Calculated properties

* NdNaO2 (R-3m), at a pressure of 6 GPa: PBEsol mean density of states in a window of roughly ±0.2 eV centred on EF 1.059 states/eV per atom, average band velocity magnitude at EF 0.716 10⁵ m/s, near-EF spin polarization 100 %, highest spin magnetic moment among all atomic sites 2.832 Bohr magnetons
* Hg3MgS4 (P-43m): PBEsol cell volume per atom 24.7 Å3/atom
* In3AlScYTe6 (C2), C2 atomic arrangement with 40% mixed pairs: BEEF-vdW mean density of states in a window of roughly ±0.4 eV centred on EF 0.210 states/eV per atom
* Au12In3Sn (P4/mmm): r2SCAN+rVV10 mean density of states in a window of roughly ±0.4 eV centred on EF 0.318 states/eV per atom
* SiSn (P3m1), -0.75% equibiaxial strain in (0001): B1WC calculated smallest valence-to-conduction band gap at the same k-point 1.309 eV
* Zn2Ag3Cu3Ba8 (P1): SevenNet-l3i5 (machine-learned potential) cell volume per atom 35.2 Å3/atom
* Zr2B3 (Cmcm), under uniaxial strain of +2% in the [001] direction: HISS cell volume per atom 11.6 Å3/atom
* Ir4La2GeSi3 (P-4m2): PET-OMat-S (machine-learned potential) cell volume per atom 18.1 Å3/atom